Calculated properties

gaseous Rh(OAc)⁻, quartet, anion of: (acetato)rhodium by B2GP-PLYP-D3(BJ)//ωB97X-D3(BJ) (remark: the doublet is spin-contaminated, so the true gap may differ much; a ground state's spin is unsure) → ΔE<sub>elec</sub> (doublet − quartet) 0.18 eV
clean Mo(110) surface, reaction Mo(NtBu)2(NMe2)2 → Mo(NtBu)(NMe2)2* + NtBu* (Mo(NtBu)2(NMe2)2 = bis(tert-butylimido)bis(dimethylamido)molybdenum) at a full inhibitor layer of trimethoxy(propyl)silane (bound by Si(nPr)(OMe)3 → SiC5H13O2* + CH2O* + ½ H2; 2.0 per nm²), 1.54 nm² slab cell, gas phase at 10 Pa by transition-state theory on optB88-vdW//r²SCAN+rVV10 (remark: not checked against measurements; from a constrained structure, not a true saddle; its electronic state is in doubt; the final products' energy is unknown; with estimated vibrations) → log10(r<sub>net</sub> / s⁻¹) per site at 150 °C, competing reactions neglected -74.3, log10(r<sub>net</sub> / s⁻¹) per site at 250 °C, competing reactions neglected -61.4, log10(r<sub>net</sub> / s⁻¹) per site at 350 °C, competing reactions neglected -52.5
gas-phase dissociative electron attachment e⁻ + InMe(NEt2) → InMe + NEt2⁻ by B2GP-PLYP-D3(BJ)//ωB97X-D3(BJ) (remark: not checked against measurements) → thermodynamic threshold (T = 0 K) 0.41 eV
GaN(10-10) clean surface, reaction SiH4(g) → SiH3* + H* (dissociative adsorption; SiH3 goes to the N atom and H to the Ga atom) at two bonded surface atoms (bare Ga and bare N), 1.32 nm² surface cell by rev-vdW-DF2//r²SCAN+rVV10 (remark: not checked against measurements) → adsorption energy before reaction (negative if bound) -0.41 eV, energy of the product relative to the separated reactants -2.28 eV
(101) surface of α-cristobalite SiO<sub>2</sub> with a single-silanol density of 4.9 nm⁻², surface O atom (bonded to H and Si, and to Al of the adsorbate; level with the adsorbate-free surface's top heavy atom) beside the adsorbed product of the step O-AlMe(OiPr)* + H2O → O-Al(OH)(OiPr)* + CH4 (earlier: AlMe2(OiPr) monomer binds at O-H and loses Me as CH4), adsorbed at a surface density of 0.61 × 10¹⁴ per cm² by r²SCAN+rVV10 (remark: the product may have lower forms) → O–H bond length 0.97 angstrom, O–Si bond length 1.68 angstrom, oxygen–aluminum bond distance to the adsorbate 1.94 angstrom
the gas-phase dissociative ionization e⁻ + Ta(NMe2) → Ta⁺ + NMe2 + 2 e⁻ by ωB97M-V//ωB97X-D3(BJ) (remark: not checked against measurements; an atom's spin-orbit lowering may be too small) → thermodynamic threshold (T = 0 K) 11.12 eV
aqueous [Zn(OH)<sub>2</sub>(H<sub>2</sub>O)<sub>3</sub>] complex, distorted trigonal bipyramidal, singlet by B3LYP-D4/C-PCM with no outer waters → bond distance between zinc and the hydroxyl oxygen 1.919 angstrom, shortest Zn–OH2 bond length 2.169 angstrom, largest Zn–O<sub>w</sub> bond distance 2.301 angstrom
rupture of the silicon–oxygen bond of the low-k organosilicate model compound Si(OSiH<sub>3</sub>)<sub>2</sub>(CH<sub>3</sub>)-OSiH<sub>3</sub> by the H<sub>2</sub>F<sub>3</sub>⁻ anion in an aqueous medium, associative pathway, 3 additional explicit waters, etchant concentration 1 mol/L by ωB97M-V/SMD//B3LYP-D4 (remark: this method missed its lab check) → electronic part (gas phase) of the Gibbs activation barrier at 25 °C -85.3 kJ/mol, implicit-solvent correction to the activation free energy at 25 °C 69.7 kJ/mol, zero-point correction to the Gibbs free energy barrier at 25 °C 15.4 kJ/mol, thermal correction to ΔH‡ at 25 °C (ZPE not included) -5.0 kJ/mol, entropic component of the activation free energy (−TΔS, 25 °C) 70.7 kJ/mol
amorphous InGaZnO4 (cooled at 270 K/ps), In atom (bonded to 5 O; 3.03 Å from the defect) at interstitial H (charge -1; as H on metal; nearest metals Ga at 1.7 Å, Zn at 1.8 Å, Zn at 2.6 Å, In at 3.0 Å and Ga at 3.1 Å) by HSE06 on r²SCAN geometries (remark: such values missed their lab check, which had only other elements; a learned potential made the glass; usually not the lowest form at this charge; the sign means little, as η is near 1) → C_Q (e²qQ/h) of ¹¹⁵In 230 MHz
gaseous bis(cyclopentadienyl)dimethylhafnium (HfCp2Me2), C atom (bonded to 3 H and Hf; one of 2 alike), single molecule in vacuum by r²SCAN+rVV10 → shortest C–H bond length 1.09 angstrom, distance from C to its farthest bonded H neighbor 1.10 angstrom, C–Hf bond length 2.24 angstrom
protolytic ligand substitution of ScCl<sub>3</sub>(g) with (CH<sub>3</sub>)<sub>3</sub>CNH<sub>2</sub>(g) that produces Sc((CH<sub>3</sub>)<sub>3</sub>CNH)Cl<sub>2</sub>(g) and releases HCl(g) by ωB97X-D3(BJ) → ΔS<sub>rxn</sub> at 298 K and 1 bar -24.3 J/(mol K), zero-point vibrational energy contribution to the heat of reaction -14.5 kJ/mol
polar orthorhombic HfO<sub>2</sub> (space group 29) with cation-site Mg at 3.12% and compensating O vacancies on 1.56% of the O sublattice, (111) epitaxial film, biaxial strain of -1%, alloy modelled by one Hf<sub>31</sub>MgO<sub>63</sub> SQS, spatially uniform switching by oxygen transit through the metal planes, via Pbcm by r²SCAN+rVV10 (remark: this method missed its lab check; real films switch at far lower fields) → theoretical intrinsic coercivity from the steepest slope of the polarization-reversal path, forward 17.3 MV/cm, homogeneous-switching coercive field from the path's steepest slope, backward 17.2 MV/cm
product complex in the GaF<sub>2</sub> + SiH<sub>3</sub>F abstraction channel of the gas-phase GaF<sub>3</sub> + SiH<sub>3</sub> reaction, doublet state by PW6B95-D3(BJ)//ωB97X-D3(BJ) (remark: not checked against measurements) → relative enthalpy ΔH at 298 K (isolated reactants taken as zero) -154.3 kJ/mol
wurtzite ZnO (P63mc), Fe on Zn's site, charge +1, spin 5/2, about C3v symmetry, nucleus: O with 1 Fe at 1.90 Å and 3 Zn at 2.03 Å, 1.9 Å from the atom with the most spin, mean of 4 alike by HSE06 → ¹⁷O principal hyperfine coupling constant (smallest in magnitude) -9.42 MHz, ¹⁷O principal hyperfine coupling constant (middle by magnitude) -9.55 MHz, oxygen-17 hyperfine interaction tensor eigenvalue farthest from zero -15.8 MHz, core-polarisation term of the isotropic ¹⁷O HFCC 4.77 MHz
clean Al(111) surface, Cl atom (bonded to Ti; one of 2 alike) of intact adsorbed TiCl4, adsorbed at a surface density of 0.91 × 10¹⁴ per cm² by r²SCAN ΔSCF on r²SCAN+rVV10 geometries (remark: not checked against measurements) → Cl 2p3/2 binding energy plus the adsorbate-free surface's work function minus the 2p3/2 binding energy of Cl bonded to Ti in gaseous TiCl<sub>4</sub> -3.99 eV, initial-state term of ΔE<sub>B</sub>(Cl 2p3/2) relative to Cl attached to Ti in TiCl<sub>4</sub> gas, after adding the work function Φ of the adsorbate-free surface -1.66 eV, screening term in ΔE<sub>B</sub>(Cl 2p3/2) relative to Ti-bound Cl in TiCl<sub>4</sub>(g), with the adsorbate-free work function φ added to the Fermi-referenced E<sub>B</sub> -2.33 eV
amorphous oxide with a metal composition of In:Ga:Zn = 5:1:3, Zn atom (bonded to 4 O; to 5 O without the defect; 3.58 Å from the defect) at interstitial H (charge +1; as a hydroxyl; nearest metals Zn at 2.4 Å, In at 2.7 Å, Ga at 2.8 Å, In at 2.8 Å and Zn at 3.0 Å) by LAK on r²SCAN geometries (remark: such values missed their lab check; a learned potential made the glass) → C_Q (e²qQ/h) of ⁶⁷Zn 15.6 MHz
Cu at the Σ3(111)[1-10] coherent twin boundary in fcc Ir, on Ir sites, solute coverage 1.3 atoms/nm² by PBEsol + Landauer transport (remark: the same calculation in r2SCAN missed its lab check on pure metals' clean boundaries; may not be converged) → excess specific resistance relative to the clean boundary 0.0967 fΩ m², AR 0.193 fΩ m², average reflection probability R 27.0 %, area-normalised Landauer conductance, G/A 1.399 ×10¹⁵ S/m²
Ru(0001)-p(2×2)-O (θ = 1/4, hcp sites), Ru atom (in C7H9Ru; bonded to 5 C, and to O and 4 Ru of the surface) of the adsorbed product of the step Ru(EtCp)2 → Ru(EtCp)* + EtCp*, adsorbed at a surface density of 0.99 × 10¹⁴ per cm² by r²SCAN on r²SCAN+rVV10 geometries (remark: the product may have lower forms) → ground-state Bader charge of Ru 0.47 e, final-state Bader charge of Ru, including the core-hole charge 0.14 e, core-hole-induced increase in the adsorbate's Bader electron count (overestimates CT) 1.14
gas-phase protolysis CoCp(CO)2 + N2H4 → Co(NH2NH)(CO)2 + CpH by ωB97X-D3(BJ) → ΔS‡(298 K, 1 bar) relative to separated reactants on the singlet surface -163.4 J/(mol K), ΔZPVE from the separated reactants to the singlet TS -11.8 kJ/mol
ferroelectric orthorhombic hafnia, yttrium on the hafnium site (YHf), spin magnetic moments of 2 and 1 μB in charge states +1 and 0, respectively by HSE06 (remark: the same atoms are lower as another defect; the host itself traps this carrier about as well) → transition level ε(+/0) measured from the VBM 0.46 eV, transition level ε(+/0) measured down from the CBM 5.63 eV
the gas-phase reaction Zn(NH2)(NMe2) → Zn(NH2) + NMe2 by a collision-limit estimate on ωB97M-V//PBE0-D3(BJ) (remark: not checked against measurements) → log10 k<sub>∞</sub> (s⁻¹), upper bound, 200 °C -13.2, log10 k<sub>∞</sub> (s⁻¹), upper bound, 300 °C -7.6, log10 k<sub>∞</sub> (s⁻¹), upper bound, 400 °C -3.8
platinum dialuminide (Fm-3m, #225), O at a vacancy trap on the Pt sublattice by PBEsol on rescaled r²SCAN geometries (remark: not checked against measurements; a lower, broken-up form of the interstitial isn't counted) → log₁₀(N<sub>vac</sub>/N<sub>host</sub>) for a trapped O fraction of 0.5 at T = 100 °C -31.6, log₁₀(N<sub>vac</sub>/N<sub>host</sub>) for a trapped O fraction of 0.5 at T = 400 °C -17.8, log₁₀(N<sub>vac</sub>/N<sub>host</sub>) for a trapped O fraction of 0.5 at T = 800 °C -11.4
organosilicate glass (SiCOH) with two methyl groups to three Si (modelled as Si27C18O45H54), reaction Si-O + H2S → Si-SH + H-O of one molecule with one Si-O bond, at one 1.62 Å bond picked as typical, with the attacked Si bonded to 4 O, and the leaving O to 2 Si at an angle of 139° to the bond by r²SCAN+rVV10 (remark: not checked against measurements; the glass is a bond-switching model) → initial-state energy (molecule next to the bond) referenced to the free gas and the bare glass -0.37 eV
clean W(110) surface, reaction [C2H5O]* + Ru(EtCp)2 → EtCp* + [C2H5O]Ru(EtCp) (Ru(EtCp)2 = bis(ethylcyclopentadienyl)ruthenium) at a full inhibitor layer of ethanol (bound by EtOH → C2H5O* + ½ H2; 6.7 per nm²), less one molecule per cell,, 1.48 nm² supercell by rev-vdW-DF2//r²SCAN+rVV10 (remark: not checked against measurements; an inhibitor lifts off the surface, over an unknown barrier; includes a rearrangement of the surface; the reference layer relaxed to a lower form; the top may be a constrained point on the way into the layer) → E<sub>TS</sub> − E(separated reactants) 2.71 eV
reaction ScCl3* + Al* → ScCl2* + AlCl* on Al/Sc-terminated Al3Sc(111) precovered with 16.4 Al per nm², surface cell area 1.16 nm² by rev-vdW-DF2 (remark: this method missed its lab check on clean surfaces' barriers; the surface itself rearranges; the layer rearranges into a lower form than its reference; an adsorbed state may be short-lived) → activation energy relative to the separately adsorbed reactants 0.70 eV
the gas-phase dissociative electron attachment e⁻ + AsO(OH) → AsO⁻ + OH by CCSD(T)//ωB97X-D3(BJ) (remark: not checked against measurements) → thermodynamic threshold (T = 0 K) 2.70 eV
hydroxylated monoclinic ZrO2(-111), with 4.5 bridging OH per nm², carrying the product of O-H* + RuCp2 → O-Ru(C5H5)* + CpH, reaction Ru(C5H5)* + H2 → RuH* + CpH, 1.33 nm² slab cell, gas phase at 10 Pa by transition-state theory on ωB97M-V//r²SCAN+rVV10 (remark: not checked against measurements; a lower path may exist; the precursor's own reaction is doubtful; with estimated vibrations) → log10 of the rate constant from the adsorbed state in s⁻¹ at 250 °C -11.9
gold, silver on a lattice site (AgAu) by PBEsol (remark: this method missed its lab check) → triply degenerate eigenvalue of the elastic dipole tensor (> 0 for dilatation of the crystal) -0.5 eV
aqueous-phase reaction of Zn(OH)(OGa(OH)<sub>2</sub>(H<sub>2</sub>O))(H<sub>2</sub>O)<sub>2</sub> with HCl to give Ga(OH)<sub>3</sub>(H<sub>2</sub>O) and ZnCl(OH)(H<sub>2</sub>O)<sub>2</sub>, un-ionized molecules at 1 M in pure water, without explicit solvation by r²SCAN-D4/SMD//B3LYP-D4 (remark: checked against only a few measurements) → Gibbs free energy of reaction at 25 °C -33.8 kJ/mol
bare NiSi(010), in the setting Pnma, whose b is the shortest axis, Cl atom (bonded to Si of the surface) of reacted ClF3 (split into Cl (on Si) and 3 × F (on Si)), coverage 0.89 per nm² by r²SCAN on r²SCAN+rVV10 geometries (remark: the thin slab distorts; the surface is metastable, as it has a lower form; other products may be lower) → ground-state Bader charge of Cl -0.72 e, final-state Bader charge of Cl, including the core-hole charge -0.05 e, core-hole-induced increase in the adsorbate's Bader electron count (overestimates CT) 0.38
gas-phase dissociative ionization e⁻ + Ga(OiPr)2 → Ga(OiPr) + OiPr⁺ (rearranged) + 2 e⁻ by r²SCAN-D4//ωB97X-D3(BJ) (remark: not checked against measurements) → thermodynamic threshold (T = 0 K) 7.37 eV
Al<sub>2</sub>O<sub>3</sub> on InAs(001) (In-term.), mean line of the regular As atoms inside the InAs in a stack by PBEsol on HSE06 geometries (remark: one small model of the interface) → standard deviation of the initial-state As 3d core-level shift across atoms 0.03 eV